First-principles data

At the optB88-vdW//rev-vdW-DF2 level, the reaction CH3NCH* + O* → CH3NC* + OH* on Ru(0001) (remark: the same calculation in rev-vdW-DF2 missed its lab check) shows an activation barrier from reactants adsorbed at infinite separation of 1.95 eV.